{"formula": "PbCaTi2O6", "sg": "Pmm2", "case": "neutral Ti vacancy, 30-atom cell", "xc": "DFT-PBEsol", "mean radial displacement of the defect's first coordination shell (positive outward) [Å]": 0.265, "max. displacement of host atoms [Å]": 1.187}
{"formula": "orthorhombic PtSi", "sg": "Pnma", "case": "Sb substituting for Si, 25% Sb", "xc": "LAK", "average DOS within approximately ±0.4 eV of the Fermi level [states/eV per atom]": 0.298}
{"formula": "PtSTe", "sg": "P3m1", "case": "(11-20) face, 9.6 Å film", "xc": "PBE+rVV10L", "calculated band gap [eV]": 0.00}
{"formula": "MoReS2Te2", "sg": "Imm2", "case": "(110) surface, 10.0 Å film", "xc": "DFT-PBEsol", "calculated minimum direct band gap [eV]": 0.308}
{"formula": "GaAlNAs", "sg": "P3m1", "case": "(11-20) face, 7.0 Å film", "xc": "DFT-PBEsol", "calculated band gap [eV]": 0.92}
{"formula": "In3P2Sb", "sg": "I-4m2", "case": "neutral antimony-on-phosphorus antisite defect, 30-atom cell", "xc": "DFT-PBEsol", "mean radial displacement of the defect's first coordination shell (positive outward) [Å]": 0.204, "max. displacement of host atoms [Å]": 0.249}
{"formula": "ScInSi2O7", "sg": "C2", "xc": "DFT-PBE", "calculated band gap [eV]": 3.67}
{"formula": "Ti3N2", "sg": "R-3c", "xc": "WC", "remark": "doubtful: it includes the strain energy of another functional's geometry", "formation energy [eV per atom]": -1.82}